{"formula": "scacchite (MnCl2)", "sg": "R-3m", "xc": "vdW-DF-C09", "remark": "not the ground state", "single-crystal elastic constant C44 [GPa]": 9.00, "maximum local spin moment [μB]": 4.601, "Poisson's ratio (Voigt–Reuss–Hill average)": 0.290}
{"formula": "Sn2SeO3", "sg": "R-3m", "xc": "SevenNet-l3i5 (machine-learned potential)", "single-crystal elastic constant C44 [GPa]": 38.08, "Poisson's ratio (Voigt–Reuss–Hill average)": 0.282, "speed of sound (longitudinal, polycrystalline) [km/s]": 4.418, "transverse acoustic velocity vT in polycrystalline form [km/s]": 2.435, "Debye characteristic temperature from elastic data [K]": 311.1}